[PBEsol+DMFT] tetragonal TiAu2 in #139, lead atom occupying a gold lattice site (Pb_Au), 1 in 18: largest lasting moment of a d shell in the paramagnet = 0.672 μB, largest instantaneous moment of a d shell = 1.745 μB
[PBEsol+DMFT] triclinic K6CuSi2O8 in #2: largest lasting moment of a d shell in the paramagnet = 0.806 μB, largest instantaneous moment of a d shell = 0.919 μB
[PBEsol+DMFT] tetragonal BaPbNb2O6 in #123: largest lasting moment of a d shell in the paramagnet = 0.207 μB, largest instantaneous moment of a d shell = 1.490 μB, mass enhancement of the quasiparticles = 1.241
[PBEsol+DMFT] (100)-oriented orthorhombic RuWO5 surface in #51, 7.7 Å film: largest lasting moment of a d shell in the paramagnet = 0.301 μB, largest instantaneous moment of a d shell = 1.589 μB, mass enhancement of the quasiparticles = 1.238
[PBEsol+DMFT] (010)-oriented orthorhombic MnFe2Ga surface in #71, 6.0 Å film: largest lasting moment of a d shell in the paramagnet = 3.601 μB, largest instantaneous moment of a d shell = 3.744 μB
[PBEsol+DMFT] (101)-oriented tetragonal CaLaCo4P4 surface in #123, 10.6 Å film: largest lasting moment of a d shell in the paramagnet = 0.304 μB, largest instantaneous moment of a d shell = 1.394 μB, mass enhancement of the quasiparticles = 1.373
[PBEsol+DMFT] rhombohedral GaS (gallium monosulfide) in #166, chromium atom occupying a sulfur lattice site (Cr_S), 7.14% Cr: largest lasting moment of a d shell in the paramagnet = 4.434 μB, largest instantaneous moment of a d shell = 4.504 μB
[PBEsol+DMFT] (110)-oriented tetragonal VAu8 surface in #139, 18.5 Å film (remark: not the ground state): largest lasting moment of a d shell in the paramagnet = 3.177 μB, largest instantaneous moment of a d shell = 3.369 μB
[PBEsol+DMFT] (110)-oriented monoclinic TiTa2Se4 surface in #12, 13.1 Å film: largest lasting moment of a d shell in the paramagnet = 1.226 μB, largest instantaneous moment of a d shell = 1.871 μB, mass enhancement of the quasiparticles = 2.017
[PBEsol+DMFT] tetragonal Zr2PdSb3 in #115: largest lasting moment of a d shell in the paramagnet = 0.000 μB, largest instantaneous moment of a d shell = 0.754 μB, mass enhancement of the quasiparticles = 1.007
[PBEsol+DMFT] rhombohedral SrHfO3 (strontium hafnium oxide) in #167, niobium atom occupying a hafnium lattice site (Nb_Hf), 1 in 6: largest lasting moment of a d shell in the paramagnet = 0.826 μB, largest instantaneous moment of a d shell = 1.480 μB
[PBEsol+DMFT] tetragonal Zr2CrZn in #123: largest lasting moment of a d shell in the paramagnet = 0.806 μB, largest instantaneous moment of a d shell = 2.113 μB